DFT results

According to r2SCAN+rVV10, a C atom (bonded to 2 C and F; one of 2 alike) of intact adsorbed hexafluorobutadiene on p(2×2) asymmetric-dimer reconstruction of clean Ge(100) (0.78 nm⁻² coverage) has a minimum bond distance r$_{min}$(C–C) of 1.34 Å, a length of the longest carbon–carbon bond of 1.50 Å, an internuclear distance of the carbon-fluorine bond of 1.34 Å and a height relative to the topmost heavy atom of the surface before adsorption of 1.4 Å.
According to r2SCAN+rVV10, the reaction Si-O + NH3 → Si-NH2 + H-O of one molecule with one Si-O bond in amorphous Y2Si2O7 (at one 1.61 Å bond picked for a low transition state, with the attacked Si bonded to 4 O, and the leaving O to 1 Si and 2 Y at angles of 120° and 130° to the bond, before the molecule comes) (remark: a learned potential made the glass) has a Bader effective charge of the Si being attacked of 3.23 e and a net Bader charge on the departing O of -1.56 e.